Computed values

Formula & Symmetry & Functional & Remark & Result & experiment \\
\hline
ScTiFe$_{4}$ & #164 & DFT-PBE & - & maximum local magnetic moment 1.81 μ_B; saturation magnetic polarisation J$_{s}$ 0.79 T; spin polarization ratio at the Fermi energy (absolute value) 20 %; lowest energy among non-FM spin configurations, referenced to FM 30 meV per magnetic atom & - \\
CoInF3 & Pm-3m & r²SCAN+U & - & maximum local magnetic moment 2.65 μ_B; saturation magnetic polarisation J$_{s}$ 0.00 T; lowest energy among non-FM spin configurations, referenced to FM -41 meV per magnetic atom & - \\
GdNbN$_{2}$ & #166 & DFT (r2SCAN) & - & maximum local magnetic moment 6.87 μ_B; saturation magnetic polarisation J$_{s}$ 1.56 T; spin polarization ratio at the Fermi energy (absolute value) 1 %; lowest energy among non-FM spin configurations, referenced to FM 14 meV per magnetic atom & - \\
Na$_{3}$CoF$_{6}$ & #2 & r²SCAN+U & - & maximum local magnetic moment 3.16 μ_B; saturation magnetic polarisation J$_{s}$ 0.00 T; lowest energy among non-FM spin configurations, referenced to FM -1 meV per magnetic atom & - \\
tetragonal FeV$_{2}$O$_{4}$ & - & DFT (r2SCAN) & - & maximum local magnetic moment 3.47 μ_B; saturation magnetic polarisation J$_{s}$ 0.00 T; spin polarization ratio at the Fermi energy (absolute value) 100 %; lowest energy among non-FM spin configurations, referenced to FM -168 meV per magnetic atom & FeV2O4 (spinel, Fd-3m): saturation moment per atom = 0.279 μB \\
Mn$_{2}$CrTi$_{2}$N$_{5}$ & #160 & r²SCAN+rVV10 & - & maximum local magnetic moment 3.46 μ_B; lowest energy among non-FM spin configurations, referenced to FM -384 meV per magnetic atom & - \\
LiCu$_{3}$Tc$_{2}$O$_{6}$ & #12 & DFT (r2SCAN) & - & maximum local magnetic moment 1.67 μ_B; saturation magnetic polarisation J$_{s}$ 0.00 T & - \\
NiAs-type VTe & - & DFT-PBE & - & maximum local magnetic moment 2.15 μ_B; saturation magnetic polarisation J$_{s}$ 0.00 T; spin polarization ratio at the Fermi energy (absolute value) 0.0 %; lowest energy among non-FM spin configurations, referenced to FM -192 meV per magnetic atom & - \\
rhombohedral Cr1 Mg2 O6 Ru1 & R3, No. 146 & r²SCAN+U & - & maximum local magnetic moment 2.37 μ_B; saturation magnetic polarisation J$_{s}$ 0.00 T; lowest energy among non-FM spin configurations, referenced to FM -59 meV per magnetic atom & - \\
KCr5Se8 & C2/m & DFT (r2SCAN) & - & maximum local magnetic moment 2.94 μ_B & - \\
Cu$_{3}$MnFeS$_{4}$ & #216 & DFT (r2SCAN) & - & maximum local magnetic moment 3.91 μ_B; saturation magnetic polarisation J$_{s}$ 0.00 T; lowest energy among non-FM spin configurations, referenced to FM -331 meV per magnetic atom & - \\
NiCoF5 & Cc & r²SCAN+U & - & maximum local magnetic moment 3.05 μ_B; saturation magnetic polarisation J$_{s}$ 0.00 T; lowest energy among non-FM spin configurations, referenced to FM -65 meV per magnetic atom & - \\
NaMn$_{4}$O$_{8}$ & #87 & r²SCAN+U & - & maximum local magnetic moment 2.91 μ_B; saturation magnetic polarisation J$_{s}$ 1.09 T; spin polarization ratio at the Fermi energy (absolute value) 100 %; lowest energy among non-FM spin configurations, referenced to FM 6 meV per magnetic atom & - \\
MoF3 & Pnma & DFT (r2SCAN) & - & maximum local magnetic moment 1.18 μ_B; saturation magnetic polarisation J$_{s}$ 0.00 T & MoF3 (distorted ReO3 type, R-3c): ordered moment = 3 μB (for Mo) \\
CrTiO$_{4}$ & #109 & DFT-PBE & - & maximum local magnetic moment 1.68 μ_B; saturation magnetic polarisation J$_{s}$ 0.38 T; spin polarization ratio at the Fermi energy (absolute value) 100 %; lowest energy among non-FM spin configurations, referenced to FM 32 meV per magnetic atom & - \\
KMnCl3 & P4/mbm & DFT (r2SCAN) & - & maximum local magnetic moment 4.39 μ_B; saturation magnetic polarisation J$_{s}$ 0.00 T; lowest energy among non-FM spin configurations, referenced to FM -63 meV per magnetic atom & KMnCl3 (α, Pnma): ordered moment = 4.6 μB (for Mn) \\
CoO & P4/nmm & r²SCAN+U+rVV10 & - & maximum local magnetic moment 2.50 μ_B; saturation magnetic polarisation J$_{s}$ 0.00 T; lowest energy among non-FM spin configurations, referenced to FM -73 meV per magnetic atom & CoO (Fm-3m): ordered moment = 3.8 μB (for Co, bulk) \\
Cr$_{5}$O$_{8}$ & #2 & r²SCAN+U & - & maximum local magnetic moment 2.31 μ_B; saturation magnetic polarisation J$_{s}$ 0.00 T; spin polarization ratio at the Fermi energy (absolute value) 0.0 %; lowest energy among non-FM spin configurations, referenced to FM -11 meV per magnetic atom & - \\
CeIrGe & #109 & DFT (r2SCAN) & - & maximum local magnetic moment 0.84 μ_B; saturation magnetic polarisation J$_{s}$ 0.01 T; spin polarization ratio at the Fermi energy (absolute value) 18 %; lowest energy among non-FM spin configurations, referenced to FM -9 meV per magnetic atom & - \\
RbCuF$_{3}$ & #221 & DFT (r2SCAN) & - & maximum local magnetic moment 0.77 μ_B; saturation magnetic polarisation J$_{s}$ 0.17 T; spin polarization ratio at the Fermi energy (absolute value) 100 %; lowest energy among non-FM spin configurations, referenced to FM 22 meV per magnetic atom & - \\
Tl$_{2}$ScMoF$_{6}$ & #225 & r²SCAN+U & the magnetic order is undecided & maximum local magnetic moment 3.35 μ_B; saturation magnetic polarisation J$_{s}$ 0.00 T; lowest energy among non-FM spin configurations, referenced to FM 0.0 meV per magnetic atom & - \\
ScMnCoNi$_{3}$ & #160 & DFT (r2SCAN) & - & maximum local magnetic moment 3.98 μ_B; saturation magnetic polarisation J$_{s}$ 1.05 T; spin polarization ratio at the Fermi energy (absolute value) 34 %; lowest energy among non-FM spin configurations, referenced to FM 49 meV per magnetic atom & - \\
CsRbCo2O5 & R3 & DFT (r2SCAN) & - & maximum local magnetic moment 2.64 μ_B; saturation magnetic polarisation J$_{s}$ 0.00 T; lowest energy among non-FM spin configurations, referenced to FM -576.3 meV per magnetic atom & - \\
orthorhombic C1 Ce1 Fe2 Ge1 & Cmcm, No. 63 & DFT (r2SCAN) & - & maximum local magnetic moment 2.26 μ_B; saturation magnetic polarisation J$_{s}$ 0.00 T; spin polarization ratio at the Fermi energy (absolute value) 0.0 %; lowest energy among non-FM spin configurations, referenced to FM -130 meV per magnetic atom & - \\